DFT results

GaAs [F-43m], in biaxial tension in (100), equal strains in the plane, free along its normal by r²SCAN => distance between the Ga-As neighbours that the load stretches most (at 10% biaxial strain) 2.553 Å, distance between the Ga-As neighbours that the load stretches most (at 12% biaxial strain) 2.573 Å, distance between the Ga-As neighbours that the load stretches most (at 14% biaxial strain) 2.592 Å, distance between the Ga-As neighbours that the load stretches most (at 16% biaxial strain) 2.611 Å, distance between the Ga-As neighbours that the load stretches most (at 18% biaxial strain) 2.628 Å, distance between the Ga-As neighbours that the load stretches most (at 20% biaxial strain) 2.643 Å